{"compound": "4-layer stack of GaS in AbbA BccB AbbA BccB stacking", "system": "sites lettered from the bottom, anions in capitals", "method": "rev-vdW-DF2", "remark": "not checked against measurements", "interlayer distance between the facing atomic planes of layers 1 and 2 from the bottom [Å]": 3.134, "interlayer distance between the facing atomic planes of layers 2 and 3 from the bottom [Å]": 3.130, "interlayer distance between the facing atomic planes of layers 3 and 4 from the bottom [Å]": 3.135}
{"compound": "multilayer WSe2 (layers: 5, stacking: AbA CaC AcA CbC BcB)", "system": "sites lettered from the bottom, anions in capitals", "method": "optB86b-vdW", "remark": "not checked against measurements", "interlayer distance between the facing atomic planes of layers 1 and 2 from the bottom [Å]": 3.200, "interlayer distance between the facing atomic planes of layers 2 and 3 from the bottom [Å]": 3.189, "interlayer distance between the facing atomic planes of layers 3 and 4 from the bottom [Å]": 3.199, "interlayer distance between the facing atomic planes of layers 4 and 5 from the bottom [Å]": 3.187}